Computed values

According to HSE06 on r2SCAN geometries, a Zn atom (bonded to 5 O; 3.68 Å from the defect) at an O vacancy holding one H (charge +1; as H on metal; the missing O was bonded to 3 In; nearest metals In at 2.0 Å, In at 2.0 Å, In at 2.2 Å, Zn at 3.3 Å and In at 3.6 Å) in amorphous In-Zn-O with In:Zn = 5:1 (remark: such values missed their lab check; a learned potential made the glass) has a quadrupole coupling C_Q of ⁶⁷Zn of -22.4 MHz. At the optB88-vdW//rev-vdW-DF2 level, SiH₃SiH₂* on acac-precovered CoSi(100) (mixed Co–Si termination, 2.6 acac ligands/nm²) (1.56 nm² cell, acac: acetylacetonate) (remark: the same calculation in rev-vdW-DF2 missed its lab check on clean surfaces; the clean surface's cell may differ in width) shows a change in adsorption energy from the clean surface (positive if weaker) of 1.48 eV. According to r2SCAN+rVV10//rev-vdW-DF2, SiF₂N(CH₃)₂* scission to SiFN(CH₃)₂* + F* on Si-terminated ZrSi₂ (021) (axis convention c < a < b) (remark: not checked against measurements) has a reaction energy (each species adsorbed separately) of 0.05 eV. At the DFT (r2SCAN) level, an additional iridium atom in the amorphous Si₄O₅N₂ matrix (mean over cells' lowest sites) (remark: not checked against measurements; a learned potential made the glass; inside a band) shows a transition level above valence band (+3/+2) of -0.75 eV and a transition level above valence band (+2/+1) of -0.03 eV. At the LAK with a full core hole on r2SCAN geometries level, an O atom (neighbours Ga at 1.86 Å (which has 4 O), In at 2.09 Å (5 O), In at 2.22 Å (5 O); 2.57 Å from the defect) at an O vacancy (charge 0; the missing O was bonded to 3 In and 1 Ga; nearest metals Ga at 1.6 Å, In at 2.0 Å, In at 2.3 Å, In at 2.7 Å and Ga at 3.4 Å) in amorphous In-Ga oxide (In:Ga = 3:1) (remark: such values missed their lab check; a learned potential made the glass; it may ionize in a larger cell) shows a shift of the onset of the O K-edge absorption (relative to the same atom without the defect) of -0.45 eV and a shift of the centroid of the O K-edge absorption (relative to the same atom without the defect) of -0.07 eV. At the RPBE//rev-vdW-DF2 level, adsorbed CH₃CHCH₂NCH₃ → adsorbed CH₃CHCHNCH₃ + adsorbed H on θ-CuAl₂(101) with Al/Cu termination (remark: the surface itself rearranges) shows an activation barrier from the adsorbed reactant of 1.06 eV. At the LC-ωPBE-D3(BJ)/SMD//B3LYP-D4 with no outer waters and a literature proton hydration energy level, the aqueous half-reaction [TiF(OH)(H2O)4]²⁺ + e⁻ ⇌ [TiF(OH)(H2O)4]⁺ (remark: the same calculation in ωB97M-V/SMD missed its lab check; the method's mean absolute error on like measurements is 0.44 V) shows a standard reduction potential vs SHE of 0.60 V. According to LAK on r2SCAN geometries, an O atom (bonded to 2 In and 2 Ga; 3.07 Å from the defect) at an O vacancy (charge 0; the missing O was bonded to 1 In, 1 Ga and 1 Zn; nearest metals Zn at 1.6 Å, Ga at 1.6 Å, In at 2.2 Å, Ga at 3.2 Å and Ga at 3.7 Å) in In-Ga-Zn oxide (amorphous, 3:2:1 metal atomic ratio) (remark: such values missed their lab check; a learned potential made the glass) has a quadrupole coupling C_Q of ¹⁷O of 2.52 MHz. According to HISS, interstitial As in zinc-blende GaAs (F-43m) (net spin 1 μB at charge 0 and 0 μB at charge -1, in a metastable form at charge 0) (remark: this method missed its lab check) has a transition level above valence band (0/-1) of 1.09 eV and a transition level below conduction band (0/-1) of 0.63 eV. At the hybrid DFT (HSE06) level, C at the S position neighboring Mo at the W position in 2H-WS₂ (P6₃/mmc) (2H polytype, at the measured lattice, charge 0, Cs symmetry, local vibrational mode: the highest of 5) shows a harmonic wavenumber of 674 cm-1. According to r2SCAN+rVV10, ZnO, layered hexagonal, buckling suppressed by constraint, Cd dopant on 8.33% of cation sites (clamped to the wurtzite phase's (0001) plane at +1% biaxial strain, one quasi-random Zn44Cd4O48 cell) has a volume per cation site of 22.44 Å³, a c/a ratio of 1.456 and a mean in-plane stress (positive if tensile) of -15.6 GPa. At the HSE06 on r2SCAN geometries level, an O atom (bonded to 1 Ga and 2 Zn; 3.86 Å from the defect) at interstitial H (charge +1; as a hydroxyl; nearest metals Zn at 2.3 Å, Zn at 2.3 Å, Ga at 2.4 Å, Zn at 2.5 Å and Ga at 3.0 Å) in amorphous Ga-Zn-O with Ga:Zn = 1:1 (remark: such values missed their lab check; a learned potential made the glass) shows a quadrupole coupling C_Q of ¹⁷O of 3.88 MHz.